DFT results

When Cs3Co2Fe2O8 (P1) is calculated with r2SCAN+U, the crystallographic density D_x is 4.40 g/cm^3 and the signed distance to the hull of all other phases (positive above) is 41 meV per atom.
We ran DFT-r2SCAN on orthorhombic Mn6FeIrGe (Pmn2_1, no. 31) and found that its crystallographic density D_x is 8.80 g/cm^3, its signed distance to the hull of all other phases (positive above) is 70 meV per atom, its cohesive energy per atom is 4.05 eV atom⁻¹ and its density of states at the Fermi level is 0.56 per eV per atom.